DFT results

When Ni3PtO (space group Pm-3m) is calculated with r²SCAN, the magnetisation is 0.22 T and the spin polarisation at Fermi level is -20 %.

We ran r²SCAN on TlCu6O8Cl (space group Fm-3m) and found that its magnetisation is 0.12 T and its spin polarisation at Fermi level is 75 %.

We ran r²SCAN on Cs3Be2F8 (space group R-3m) and found that its magnetisation is 0.049 T and its spin polarisation at Fermi level is -100 %.

We ran r²SCAN+rVV10 on Rb3Pb2NpSe6 (space group C2/m) and found that its magnetisation is 0.066 T and its spin polarisation at Fermi level is -19 %.

When Cs2Ac2NpS6 (space group C2/m) is calculated with r²SCAN+rVV10, the magnetisation is 0.089 T.

When Rb3Cr2US6 (space group C2/m) is calculated with r²SCAN, the magnetisation is 0.36 T and the spin polarisation at Fermi level is 100 %.

We ran r²SCAN+U on Mg30CoMnO32 (space group P4/mmm) and found that its magnetisation is 0.039 T.

When CaCo9Si4 (space group I4/mcm) is calculated with r²SCAN, the magnetisation is 0.63 T and the spin polarisation at Fermi level is 27 %.

When Ni2MnS4 (space group Imma) is calculated with r²SCAN, the magnetisation is 0.32 T and the spin polarisation at Fermi level is 92 %.

When RhPd2Cu5 (space group I4/mmm) is calculated with r²SCAN, the magnetisation is 0.044 T and the spin polarisation at Fermi level is -32 %.

When PuP2O7 (space group Pa-3) is calculated with r²SCAN, the magnetisation is 0.27 T.

When LaNi3Cu (space group Imma) is calculated with r²SCAN, the magnetisation is 0.036 T and the spin polarisation at Fermi level is -27 %.